Q: What does optPBE-vdW give for AlHfTi2N4 (P2/m) (remark: doubtful: it includes the strain energy of another functional's geometry)?
A: The formation energy per atom is -1.63 eV/atom.

Q: What does PBEsol+SOC give for Sr3NiN2O (P4/mmm) (biaxial ε∥ = -0.75%, (001) plane)?
A: The largest single-site spin moment (m_max) is 0.933 μB and the largest single-atom μ_orb (magnitude) is 0.015 μB.

Q: What does DFT (r2SCAN) give for A15 Nb3Al (Pm-3n)?
A: The a is 5.184 angstrom, the ρ is 7.286 g/cm³, the average distance from each atom to its closest neighbor is 2.669 angstrom, the smallest first-neighbour distance of aluminum is 2.898 angstrom and the longest Al–neighbour distance in the first coordination sphere is 2.898 angstrom.
Experimentally, Nb3Al (Pm-3n) has a = 5.187 Å (Cr3Si type) and a density of 7.29 g/cm³.

Q: What does DFT (PBEsol) give for Pd2Cu2Sn (C2/m) (+3% biaxial strain in the (001) plane)?
A: The DOS within ~0.2 eV of EF is 0.397 states/eV per atom, the energy relative to the unstrained structure is 7.593 meV atom⁻¹ and the average in-plane stress (tensile positive) is 3.051 GPa.

Q: What does DFT (PBEsol) give for CsHSb2MoO9 (P21/c)?
A: The calculated bandgap is 2.34 eV.

Q: What does DFT (PBEsol) give for BaGa6 (Cmcm)?
A: The DOS within ~0.4 eV of EF is 0.335 states/eV per atom.

Task: estimate the DFT (PBEsol) result for ScAgGe2 (P4/nmm) (remark: without LO-TO splitting).
Answer: top zone-centre optical mode 236 1/cm

Q: What does N12 give for Fe5PtPdNi3 (P4mm)?
A: The total magnetic moment per atom is 1.56 μB per atom.

Task: estimate the hybrid DFT (HSE06) result for Ga2Al2BAs5 (P1) (P1 ordering, 53% unlike pairs).
Answer: E_rel (reference: Cm ordering, 58% unlike pairs) 0.063 meV atom⁻¹

Task: estimate the HSE06+D3 result for C2H12N12O4 (C2/c) (at p = 2 GPa).
Answer: calculated minimum direct band gap 3.334 eV

Task: estimate the hybrid DFT (HSE06) result for Ti5Al2C3 (R-3m) (-1% uniaxial strain along [11-20]).
Answer: calculated bandgap 0.00 eV

Task: estimate the PET-MAD-S 1.6 (machine-learned potential) result for MgInSnSb (P4mm) (under uniaxial strain of +0.75% in the [001] direction).
Answer: volume per atom 25.5 Å³/atom

Q: What does HSE12s give for W4PtGaS8 (F-43m) (remark: doubtful: the average over energy may be far from the value at the Fermi level itself, and can even change the other way)?
A: The DOS within ~0.4 eV of EF is 0.398 states/eV per atom.

Task: estimate the DFT (r2SCAN) result for Ge2SeTe (Cm) (biaxial ε∥ = +1.5%, (001) plane).
Answer: energy relative to the unstrained structure 1.658 meV atom⁻¹ and average in-plane stress (tensile positive) 0.721 GPa

Q: What does hybrid DFT (HSE06) give for Cu2CdHfSe4 (I-42m) (under uniaxial strain of -1% in the [001] direction)?
A: The calculated bandgap is 1.99 eV.

Q: What does HSE03 give for epsilon-titanium(II) oxide (biaxial ε∥ = +0.75%, (0001) plane)?
A: The calculated bandgap is 0.00 eV.

Task: estimate the hybrid DFT (HSE06) result for Mg2AgAu3Cd10 (Cm).
Answer: calculated bandgap 0.00 eV

Task: estimate the optB86b-vdW result for UIr2Ge2 (I4/mmm) (remark: not the ground state).
Answer: DOS within ~0.2 eV of EF 1.616 states/eV per atom, near-EF spin polarization 66.80 % and largest single-site spin moment (m_max) 1.986 μB

Q: What does PET-MAD-S 1.6 (machine-learned potential) give for Li2ZnSiS2Te2 (C2)?
A: The volume per atom is 23.4 Å³/atom.

Q: What does PET-OMat-S (machine-learned potential) give for Lu2Co3NiSi4 (I2_12_12_1)?
A: The G_VRH is 83.55 GPa, the E_Hill is 210.6 GPa, the maximum phonon frequency at Γ (simulation cell) is 436.1 1/cm, the E − E(C222 ordering) is 1.066 meV atom⁻¹, the VRH Poisson's ratio is 0.260 and the polycrystalline longitudinal elastic wave velocity vl is 5.637 km s⁻¹.

Task: estimate the DFT (r2SCAN) result for LiCd2GaTe4 (I-4).
Answer: volume per atom 32.2 Å³/atom

Q: What does r2SCAN+rVV10 give for Zr4Pt2NiPd (Pm) (+0.8% biaxial strain in the (001) plane)?
A: The DOS within ~0.2 eV of EF is 0.704 states/eV per atom.

Task: estimate the PBE0 result for Mg2Hg3S4Se (I-4m2).
Answer: calculated bandgap 2.08 eV

Q: What does DFT (PBEsol) give for TiPtNi2Si4 (Pm)?
A: The formation energy per atom is -0.55 eV/atom.